The reaction N-SiH2I* + NH2 → N-SiH2(NH2)* + I (ligand's substitution by a radical; following N-H* + SiH2I2 → N-SiH2I* + HI; the grafted Si is bonded to one NH of the surface) on β-Si3N4(0001) with 6.0 NH2 and 6.0 NH per nm² (1.50 nm² cell) was studied in HSE06-D3(BJ)//r2SCAN+rVV10 (remark: not checked against measurements; its electronic state is in doubt; the products apart lie too high, without the free I atom's spin-orbit coupling), where its energy required to desorb the gaseous product equals 0.48 eV.